According to optPBE-vdW, a Li substitutional on Mo in A15 Mo<sub>3</sub>Pt (substituted fraction x = 1/24) has a mean density of states in a window of roughly ±0.4 eV centred on E<sub>F</sub> of 1.028 states/eV per atom.
According to DFT-PBEsol, Na2OsRuF12 (C2) has a heat of formation of -2.10 eV atom⁻¹.
According to MACE-MPA-0+D3(BJ) (machine-learned potential), NbSe2IBr (P-1) has a mean atomic volume of 26.5 Å³/atom.
At the optB86b-vdW level, the (101) surface of Rh5InAl4 (P4/mmm) (8.7 Å film) shows a computed E<sub>gap</sub> of 0.00 eV.
At the DFT-HSE06 level, Re substituting for P in CuPN2 (I-42d) (1 in 10) shows an a of 4.483 Å, a unit-cell edge length c of 7.858 Å, an average distance from the impurity site to the 4 nearest atoms of 1.898 Å and a volume change per atom of 2.786 %.
At the PET-MAD-S 1.6 (machine-learned potential) level, orthorhombic Ag<sub>2</sub>CaF<sub>8</sub>Ge (#65) shows a heat of formation of -2.53 eV atom⁻¹.
According to DFT-r2SCAN, a (110) slab of orthorhombic BiCuF<sub>2</sub>S (#63) (thickness t = 3.7 Å) has an E<sub>vac</sub> − E<sub>VBM</sub> of 5.59 eV.
At the DFT-r2SCAN level, a neutral As vacancy (site 5 of 7) in rhombohedral AlAs<sub>7</sub>Ga<sub>5</sub>In (#160) (42 atoms/cell) shows a mean outward relaxation of the nearest neighbours around the defect of -0.298 Å and a largest displacement magnitude among host-lattice atoms of 0.501 Å.
According to BEEF-vdW, a (100) slab of tetragonal BC<sub>2</sub>LaY (#107) (thickness t = 7.5 Å) has a mean density of states in a window of roughly ±0.2 eV centred on E<sub>F</sub> of 0.496 states/eV per atom.
According to HSEsol, a (010) slab of orthorhombic ordered Mg<sub>0.5</sub>Hg<sub>0.5</sub>S (#26) (thickness t = 14.0 Å) has a computed E<sub>gap</sub> of 2.35 eV.
At the DFT-HSE06 level, Mg substituting for Cu in theta-Al2Cu (I4/mcm) (25% Mg) shows a mean density of states in a window of roughly ±0.4 eV centred on E<sub>F</sub> of 0.266 states/eV per atom.
At the rSCAN level, monoclinic Fe<sub>4</sub>P<sub>4</sub>TaV<sub>3</sub> (#6) (remark: doubtful: it includes the strain energy of another functional's geometry) shows an energy of mixing ΔE<sub>mix</sub> (reference states: VFeP and TaFeP, both in space group Pnma) of 4.565 meV per atom.